{"compound": "OH-terminated amorphous SiO2 (4.1 OH nm⁻²)", "system": "reaction O-H* + Ru(dmbd)(CO)3 → O-Ru(CO)3(dmbd·H)* (Ru(dmbd)(CO)3 = tricarbonyl(2,3-dimethylbutadiene)ruthenium) at a full inhibitor layer of (dimethylamino)trimethylsilane (bound by SiMe3(NMe2) + H* → SiC3H9* + C2H7N; 2.8 per nm²), 1.45 nm² cell, gas at 10 Pa", "method": "transition-state theory on rev-vdW-DF2//r2SCAN+rVV10", "remark": "not checked against measurements; a higher saddle may lie on the way; one patch of a glass that a learned potential made; the slab has a lower form; with estimated vibrations", "log10 of the net rate per site in s⁻¹, ignoring competing reactions (150 °C)": -43.2, "log10 of the net rate per site in s⁻¹, ignoring competing reactions (250 °C)": -35.7, "log10 of the net rate per site in s⁻¹, ignoring competing reactions (350 °C)": -30.6}